First-principles data

S jump in a-SiO₂ (model C, path O–Si⁴⁺–O, site 130, θ(Si–O–Si) = 155°, 129°) by PET-MAD (a learned potential) => formation energy E_f relative to the atom in bulk crystalline Si 1.88 eV, site energy difference (final site minus initial site) 0.743 eV
Si(+1)–O–Si(+4) diffusion step for Ge at crossing 16 (140° Si–O–Si angle) of the model D Si(110)–SiO₂ boundary by PET-MAD (a learned potential) => formation energy E_f relative to the atom in bulk crystalline Si 2.99 eV, site energy difference (final site minus initial site) 0.134 eV
Si hopping along Si⁰-Si²⁺-O at a rough Si(001)/SiO2 interface (entry 26: Si-Si 2.38 Å, Si-O-Si 142°) at +4.0% strain by PET-MAD (a learned potential) => formation energy E_f relative to the atom in bulk crystalline Si 1.74 eV, site energy difference (final site minus initial site) 0.297 eV
Si migration along CH₂–Si⁴⁺–O (CH₂ substituting for O) at the Si(001)/SiO₂ interface (model A, around site 19, Si–O–Si angles 144° and 155°) by r2SCAN (VASP, relaxed, arrangements: 3) => formation energy E_f relative to the atom in bulk crystalline Si 3.34 eV, site energy difference (final site minus initial site) 0.724 eV
Si hopping along Sn(for Si²⁺)-O-Si²⁺ at a Si(001)/SiO2 interface, model A (across 7: Si-O-Si 138°) by PET-MAD (a learned potential) => formation energy E_f relative to the atom in bulk crystalline Si 1.91 eV, site energy difference (final site minus initial site) 0.709 eV
across-type hop 12 of one Si atom along Si²⁺–O–Ge at the Si(110)–SiO₂ boundary (model D, 134° Si–O–Si bridge with its Si³⁺ replaced by Ge) by PET-MAD (a learned potential) => formation energy E_f relative to the atom in bulk crystalline Si 3.33 eV, site energy difference (final site minus initial site) -0.599 eV
O→Si⁴⁺→NH hop of C around site 18 in the +6.0%-strained thick Si(001)/SiO₂ interface model A (NH on the O site, Si-O-Si bond angles of 136° and 129°) by HSE06 (VASP, on a learned potential's structure) => formation energy E_f relative to the atom in bulk crystalline Si 4.11 eV, migration barrier 2.53 eV
B migrating along the Si⁴⁺-O-Si⁴⁺ bridge in amorphous SiO₂ (model G, site 1, Si-O-Si bond angle 117°) by hybrid DFT (HSE06) => formation energy E_f relative to the atom in bulk crystalline Si 2.30 eV, site energy difference (final site minus initial site) 0.427 eV, migration barrier 1.49 eV
one Si atom moving from O to O past Hf (in place of Si⁴⁺) at the interface between (001) silicon and SiO₂ (model A, Si-O-Si angles of 144° and 154° around site 18) by PET-MAD (a learned potential) => formation energy E_f relative to the atom in bulk crystalline Si 3.24 eV, site energy difference (final site minus initial site) -0.508 eV
single Pb diffusion step at +4.2% strain across the O–Sn–O unit, with Sn in place of Si(IV), at the SiO₂-on-Si(001) boundary (structural model A, around site 1, 118° and 132° Si–O–Si bridges) by PET-MAD (a learned potential) => formation energy E_f relative to the atom in bulk crystalline Si -1.39 eV, site energy difference (final site minus initial site) 0.810 eV
single As hop via Si⁰-Si²⁺-O (Si(001)/SiO₂ interface, model A, entry no. 32, r(Si-Si) = 2.36 Å, θ(Si-O-Si) = 142°, strain ε = -7.5%) by HSE06 (VASP, on relaxed structures, arrangements: 3) => formation energy E_f relative to the atom in bulk crystalline Si 3.06 eV, site energy difference (final site minus initial site) 0.772 eV
C hopping along Si³⁺-Ge(for Si³⁺)-O in amorphous SiO2 with an oxygen vacancy (entry 6: Si-Si 2.32 Å, Si-O-Si 155°) at -1.0% strain by hybrid DFT (HSE06) => formation energy E_f relative to the atom in bulk crystalline Si 2.89 eV, site energy difference (final site minus initial site) 0.664 eV, migration barrier 1.54 eV
Si hopping along Si⁰-Ge(for Si³⁺)-NH(for O) at a Si(001)/SiO2 interface, model A (entry 1: Si-Si 2.39 Å, Si-O-Si 118°) by PET-MAD (a learned potential) => formation energy E_f relative to the atom in bulk crystalline Si 3.63 eV, site energy difference (final site minus initial site) -2.63 eV
Li migration along O-Si⁴⁺-O at the Si(001)/SiO₂ interface under -1.5% strain (model B, around site 28, Si-O-Si angles 153° and 134°) by HSE06 (CP2K, on relaxed structures, mesh: 3) => formation energy E_f relative to the atom in bulk crystalline Si -0.872 eV, site energy difference (final site minus initial site) -0.104 eV
C hopping along Si⁰-Si³⁺-O at a Si(110)/SiO2 interface, model A (entry 8: Si-Si 2.34 Å, Si-O-Si 134°) at -5.0% strain by r2SCAN (VASP, relaxed, arrangements: 3) => formation energy E_f relative to the atom in bulk crystalline Si 0.388 eV, site energy difference (final site minus initial site) 3.73 eV
P migration along the NH–Si⁴⁺–O path (NH substituting for O) at the Si(110)/SiO₂ interface under -3.0% strain (model C, around site 30, Si–O–Si angles of 156° and 147°) by PET-MAD (a learned potential) => formation energy E_f relative to the atom in bulk crystalline Si 4.37 eV, site energy difference (final site minus initial site) 0.862 eV
H hopping along O-Si⁴⁺-O at a thick Si(001)/SiO2 interface, model A (around 1: Si-O-Si 119° and 150°) at -1.5% strain by PET-MAD (a learned potential) => formation energy E_f relative to the atom in bulk crystalline Si -0.188 eV, migration barrier 0.983 eV
Sb hopping along O-Si⁴⁺-O in amorphous SiO2 with an oxygen vacancy (around 105: Si-O-Si 144° and 167°) at +0.5% strain by PET-MAD (a learned potential) => formation energy E_f relative to the atom in bulk crystalline Si 3.83 eV, site energy difference (final site minus initial site) -1.07 eV
K jump along the O-Si⁴⁺-O unit at site 6, with Si-O-Si angles of 130° and 120°, in model A of the Si(111)/SiO₂ interface strained by -2.4% by PET-MAD (a learned potential) => formation energy E_f relative to the atom in bulk crystalline Si -7.42 eV, site energy difference (final site minus initial site) 0.0107 eV
Si¹⁺–O–Si²⁺ diffusion pathway for Zn in Si(111)/SiO₂ interface model E (across no. 14, θ_Si–O–Si = 130°) by hybrid DFT (HSE06) => formation energy E_f relative to the atom in bulk crystalline Si 0.0234 eV, migration barrier 1.40 eV
Ge hopping along Si¹⁺-O-Sn(for Si⁴⁺) at a Si(110)/SiO2 interface, model D (across 16: Si-O-Si 140°) by PET-MAD (a learned potential) => formation energy E_f relative to the atom in bulk crystalline Si 3.17 eV, site energy difference (final site minus initial site) 0.148 eV
O→O hop of P across Ge_Si (Ge for Si⁴⁺) in a-SiO₂ (model D, site 128, θ(Si–O–Si) = 150°, 133°) by PET-MAD (a learned potential) => formation energy E_f relative to the atom in bulk crystalline Si 3.44 eV, migration barrier 0.801 eV
Mg migration via O-Si⁴⁺-O in amorphous SiO₂ (model E, around site 1, Si-O-Si angles 112° and 160°) by PET-MAD (a learned potential) => formation energy E_f relative to the atom in bulk crystalline Si -1.40 eV, migration barrier 3.24 eV
Te hopping along O-Si⁴⁺-O in amorphous SiO2 with an oxygen vacancy (around 105: Si-O-Si 144° and 167°) at +0.5% strain by HSE06 (CP2K, on relaxed structures, arrangements: 2) => formation energy E_f relative to the atom in bulk crystalline Si 1.47 eV, site energy difference (final site minus initial site) -0.639 eV
one Si atom moving along the O-Pt-O linkage, where platinum substitutes for Si⁴⁺, around site 29 at the interface between (110) silicon and SiO₂ (model D, Si-O-Si angles 158° and 144°) by PET-MAD (a learned potential) => formation energy E_f relative to the atom in bulk crystalline Si -5.04 eV, site energy difference (final site minus initial site) 4.63 eV
As migration along Ge–O–Si⁴⁺ (Ge substituting for Si²⁺) at the Si(111)/SiO₂ interface under -5.0% strain (model A, across bridge 5, Si–O–Si angle 130°) by HSE06 (CP2K, on a learned potential's structure, spin orbit: False) => formation energy E_f relative to the atom in bulk crystalline Si 3.63 eV, site energy difference (final site minus initial site) 0.579 eV
N hopping along Sn(for Si⁰)-Si³⁺-S(for O) at a rough Si(001)/SiO2 interface (entry 19: Si-Si 2.35 Å, Si-O-Si 140°) by PET-MAD (a learned potential) => formation energy E_f relative to the atom in bulk crystalline Si -1.46 eV, migration barrier 2.06 eV
Ar diffusion step along Si⁰–Si²⁺–O for entry 12 of Si(001)–SiO₂ interface model A (Si–Si separation of 2.33 Å, Si–O–Si angle of 138 degrees) by PET-MAD (a learned potential) => formation energy E_f relative to the atom in bulk crystalline Si -6.67 eV, migration barrier 0.541 eV
O hopping along Si⁰-Si³⁺-NH(for O) at a Si(111)/SiO2 interface, model A (entry 55: Si-Si 2.34 Å, Si-O-Si 143°) at +1.0% strain by PET-MAD (a learned potential) => formation energy E_f relative to the atom in bulk crystalline Si -1.16 eV, site energy difference (final site minus initial site) 4.29 eV
Na hopping along O-Sb(for Si⁴⁺)-S(for O) in amorphous SiO2, model D (around 16: Si-O-Si 115° and 123°) by PET-MAD (a learned potential) => formation energy E_f relative to the atom in bulk crystalline Si -4.47 eV, site energy difference (final site minus initial site) 0.181 eV
across-type hop 12 of one Si atom along Si²⁺–O–C at the Si(110)–SiO₂ boundary (model D, 134° Si–O–Si bridge with its Si³⁺ replaced by C) by PET-MAD (a learned potential) => formation energy E_f relative to the atom in bulk crystalline Si 2.61 eV, site energy difference (final site minus initial site) -1.07 eV
N diffusion step along Si⁰–Si²⁺–O for entry 8 of Si(111)–SiO₂ interface model A (Si–Si separation of 2.41 Å, Si–O–Si angle of 130 degrees) by HSE06 (CP2K, on a learned potential's structure) => formation energy E_f relative to the atom in bulk crystalline Si -1.15 eV, site energy difference (final site minus initial site) 4.03 eV